DFT results

Formula	Space group	Case	Functional	Result
ZnCuZr₆	Pm-3	-	PBEsol	D(E) averaged from about 0.2 eV below to about 0.2 eV above EF 1.074 states/eV per atom
TiSeTe	P2₁/m	-	MS0	D(E) averaged from about 0.2 eV below to about 0.2 eV above EF 0.287 states/eV per atom
GaNiGe₂O₆	R3	-	PBEsol	D(E) averaged from about 0.2 eV below to about 0.2 eV above EF 0.382 states/eV per atom; DOS spin polarization near EF -79.68 %; maximum spin magnetic moment on a single atom 1.325 μ_B
Mn2Pd3Ni	C2/m	-2.4% uniaxial strain along [010]	r2SCAN	D(E) averaged from about 0.2 eV below to about 0.2 eV above EF 0.551 states/eV per atom; DOS spin polarization near EF -49.66 %; maximum spin magnetic moment on a single atom 4.072 μ_B
FeIr2Ge	Fm-3m	-	AM05	D(E) averaged from about 0.2 eV below to about 0.2 eV above EF 1.468 states/eV per atom; mean magnitude of the group velocity on the Fermi surface 2.009 10⁵ m/s; DOS spin polarization near EF -59.29 %; maximum spin magnetic moment on a single atom 2.943 μ_B
In₂CuAg₂	C2/m	-	SOGGA	D(E) averaged from about 0.2 eV below to about 0.2 eV above EF 0.290 states/eV per atom
AuCuSc₃	P2/m	-	r2SCAN	D(E) averaged from about 0.2 eV below to about 0.2 eV above EF 0.782 states/eV per atom
TaTiS₂Se₂	C2/m	-	LDA	D(E) averaged from about 0.2 eV below to about 0.2 eV above EF 0.453 states/eV per atom
NiHfGe₂	Pmn2₁	-	PBEsol+SOC	D(E) averaged from about 0.2 eV below to about 0.2 eV above EF 0.412 states/eV per atom
PdPt₂La₃Mg₃	P-62m	under biaxial strain of +0.5% in the (0001) plane	PBEsol	D(E) averaged from about 0.2 eV below to about 0.2 eV above EF 0.719 states/eV per atom; total energy per atom referenced to zero strain 0.296 meV atom⁻¹; half-trace of the in-plane stress tensor (compression negative) 0.388 GPa
V5ReRu4	P4/mmm	-	optPBE-vdW	D(E) averaged from about 0.2 eV below to about 0.2 eV above EF 1.532 states/eV per atom
PtHf₃	Pm-3n	same cell size and shape as Ti₃Pt	PBEsol+SOC	D(E) averaged from about 0.2 eV below to about 0.2 eV above EF 0.884 states/eV per atom